* indium gallium oxide (amorphous, 3 In per 1 Ga), In atom (with a share of the trapped electrons; neighbours O at 2.11, 2.15, 2.16, 2.25 and 2.35 Å; nearest metal In at 2.72 Å; 3.14 Å from the defect) at interstitial H (charge -1; as a hydroxyl; nearest metals In at 2.6 Å, In at 2.6 Å, In at 2.6 Å, In at 2.8 Å and In at 3.1 Å): LAK on r2SCAN geometries (remark: such values missed their lab check, which had only other elements; a learned potential made the glass; it may ionize in a larger cell; metals trap two of the electrons, and in HSE06 such forms are almost never as stable as charge +1; includes a lasting rearrangement of the glass) ¹¹⁵In NMR quadrupolar coupling parameter C_Q -186 MHz, η (EFG) 0.28
* amorphous SiO2 surface at a coverage of 4.1 OH per nm², O atom (bonded to C and Hf, and to Si of the surface) of intact adsorbed Hf(OMe)4, adsorbate coverage of 0.69 per nm²: HSE06 ΔSCF on r2SCAN+rVV10 geometries (remark: not checked against measurements; one small patch, and a learned potential made the glass; the surface is metastable, as it has a lower form) ΔBE(O 1s) vs. O bonded to C and Hf in Hf(OMe)4(g) 1.17 eV